Formula	Space group	System	Functional	AMSET p-type PF_best/PF_worst at 300 K and the optimal doping for the best axis	p-type zT_max at 300 K for an assumed κ_lat	Hole deformation potential Ξh [eV]	Electronic relative permittivity εel provided to AMSET	εs (AMSET input)	Effective polar optical phonon energy ħω_po [meV]
TiNb3O6	R-3	temperature: 300, carriers: holes, doping: 19	r2SCAN	8.8	0.36	1.7	9.4	22.3	60